Task: estimate the rev-vdW-DF2 result for CCHCHCO on O-precovered Rh(111) (6.0 O/nm²) (1.01 nm² cell) (remark: this method missed its lab check on clean surfaces; the layer rearranges into a higher form than its reference, and a lower one may exist).
Answer: ΔE$_{f}$ (vs. CH$_{4}$(g), H$_{2}$O(g), H$_{2}$(g)) 5.13 eV and change in adsorption energy relative to the clean surface (positive = weaker binding) 0.94 eV

Task: estimate the r2SCAN + Boltzmann transport with a constant mean free path result for ZrTiAs [I4/mmm, tetragonal] (r2SCAN structure) (remark: this method missed its lab check; so anisotropic that a polycrystal's value can lie far from the mean).
Answer: apparent carrier concentration from the magnitude of the mean Hall coefficient at 295 K 0.718 ×10²² cm⁻³ and carrier Hall mobility normalised to a mean free path of 1 nm at 295 K 4.95 cm² V⁻¹ s⁻¹

Q: What does r2SCAN+rVV10 give for the reaction C4H9S* + H2 → BuSH + H* at a full inhibitor layer of butanethiol (bound by BuSH + OH* → C4H9S* + H2O; 2.7 per nm²) on amorphous TiO$_{2}$ with 4.1 OH per 100 Å² of surface (1.46 nm² cell) (remark: one patch of a glass that a learned potential made)?
A: The d$_{TS}$(H–S) of the bond formed in the reaction is 1.46 angstrom, the d$_{TS}$(H–Ti) of the bond formed in the reaction is 1.79 angstrom, the H-H distance at the transition state, for a bond that the reaction breaks is 1.27 angstrom, the S–Ti separation at the saddle point for the bond that breaks is 2.71 angstrom, the lower bound on ν$_{imag}$ of the transition state is 118 cm⁻¹ and the ZPE correction to E$_{TS}$ (reference: separated reactants) is 0.09 eV.

Task: estimate the r2SCAN+rVV10 result for the reaction AlMe2(OiPr) → AlCH3* + CH3* + C3H7O* (in which further bonds part too; AlMe2(OiPr) = isopropoxodimethylaluminium) on bare Co(0001) surface (0.84 nm² cell) (remark: this method missed its lab check on barriers; a higher saddle may lie on the way; a lower path may exist; other bonds change too).
Answer: activation barrier from the adsorbed state 0.70 eV, transition-state energy relative to the separated reactants -1.19 eV and maximum barrier from a local minimum on the reaction path 0.84 eV

Task: estimate the DFT-PBEsol result for O-deficient, Be-doped monoclinic HfO$_{2}$ (P21/c), 3.12% of cation sites holding Be and 1.56% of O sites empty for charge neutrality (stress-free, one quasi-random Hf31BeO63 cell).
Answer: one third of the trace of the static dielectric tensor at fixed strain 17.9, lowest principal static κ at fixed strain 14.8, intermediate principal clamped static permittivity ε^S 18.8 and largest principal low-frequency dielectric constant, clamped (fixed strain) 20.0

Task: estimate the DFT-PBEsol result for a 3-atom Mo cluster on Si(100)-(2×1), with one NH2 and one H on each dimer, and every NH2 on the same side of the row (lowest form found, including any reaction with the surface) (remark: the same calculation in r2SCAN+rVV10 missed its lab check; may include a change of the surface itself; an atom lies within the surface; includes the cost of raising sunken adatoms to the surface; it reacts with the surface, and a lower structure may well be missing).
Answer: binding energy per atom relative to isolated adatoms (positive = bound) 0.62 eV

Q: What does rev-vdW-DF2 give for the reaction Ti(NH3)Br3* → Ti(HBr)(NH2)Br2* on N/Ti-terminated TiN(100) (remark: this method puts whole depositions too far uphill)?
A: The surface reaction energy ΔE, each adsorbate in its own cell is 1.27 eV.

Q: What does ωB97M-V//PBE0-D3(BJ) give for the gas-phase reaction WCp2H2 + NH3 → WCp2H(NH2) + H2 (remark: not checked against measurements)?
A: The reaction enthalpy ΔH$_{r}$ at T = 298 K is 65.7 kJ/mol, the reaction Gibbs free energy at 298 K and 1 bar is 74 kJ/mol, the reaction Gibbs free energy at 500 K and 1 bar is 78 kJ/mol and the reaction Gibbs free energy at 700 K and 1 bar is 80 kJ/mol.

Q: What does ωB97M-V//ωB97X-D3(BJ) give for the gas-phase dissociation GaF3(thf)⁻ (in loosely held pieces) → GaF2(thf)⁻ (as loosely held pieces) + F (thf: tetrahydrofuran) (remark: not checked against measurements)?
A: The energy change on dissociation at 0 K is 3.96 eV.

Q: What does ωB97M-V/C-PCM//B3LYP-D4 give for the aqueous cleavage of the Si-N bond of Si(SiH3)(NH2)2-NHSiH3 (a cluster model of silicon-rich nitride) by water (3 further explicit waters, in pure water, associative path) (remark: this method missed its lab check)?
A: The free energy of the Si–N bond-breaking transition state TS4 relative to the isolated reactants at 25 °C is 32.2 kJ/mol and the ΔG(separated reactants → product complex) at 25 °C is -25.5 kJ/mol.

Q: What does DFT-HSE06 give for Cu replacing Si ($\mathrm{Cu_{Si}}$) in quartz (SiO$_{2}$) [P3$_{2}$21, trigonal] (charge -1, spin 1, about C2 symmetry, nucleus: Cu with 4 O at 1.81 to 1.82 Å, part of the defect and with the most spin) (remark: not checked against measurements)?
A: The nuclear quadrupole coupling constant e²qQ/h of ⁶³Cu is -62.3 MHz and the quadrupolar asymmetry parameter η$_{Q}$ is 0.57.

Task: estimate the harmonic transition-state theory on optB88-vdW//rev-vdW-DF2 result for the reaction Al(N(CH3)2)3* + ScI3* → Al(N(CH3)2)3I* + ScI2* on Al/Sc-terminated Al3Sc(111) (remark: the same calculation in rev-vdW-DF2 missed its lab check on barriers).
Answer: log10(k$_{f}$/s⁻¹) at 200 °C, per site at unit coverages -1.2, log10(k$_{f}$/s⁻¹) at 300 °C, per site at unit coverages 1.1, log10(k$_{f}$/s⁻¹) at 400 °C, per site at unit coverages 2.7 and log10 of the reverse rate constant in s⁻¹ at 300 °C, per site at unit coverages 12.2

Q: What does DFT-PBEsol give for wurtzite Ga0.75Sc0.25N with In on 12.5% of the cation sites (stress-free, one quasi-random Ga30Sc12In6N48 cell) (remark: not checked against measurements)?
A: The piezoelectrically stiffened longitudinal sound velocity along the c axis is 6.84 km/s.

Q: What does r2SCAN+rVV10 give for single platinum atom on free-standing monolayer 1H-MoS$_{2}$ with O in place of both S atoms of one column (remark: not checked against measurements)?
A: The activation energy for penetration of the sheet from the site where it lands is 3.75 eV.

Q: What does DFT-r2SCAN give for a Zn atom (bonded to 4 O; 3.62 Å from the defect) at an O vacancy (charge 0; the missing O was bonded to 3 In and 1 Zn; nearest metals In at 1.8 Å, Zn at 1.8 Å, In at 2.5 Å, In at 3.1 Å and Zn at 3.6 Å) in non-crystalline In–Ga–Zn oxide with [In]:[Ga]:[Zn] = 4:2:3 (remark: such values missed their lab check; a learned potential made the glass)?
A: The QCC C_Q for Zn-67 is -22.3 MHz and the η$_{Q}$ is 0.42.

Q: What does LAK + defect scattering theory give for the C interstitial ($\mathrm{C_{i}}$) in Al$_{3}$Zr [I4/mmm, tetragonal] (D023 structure) (remark: not checked against measurements)?
A: The isotropic average of the dilute-limit defect resistivity per at.% is 12.9 μΩ cm per at.%.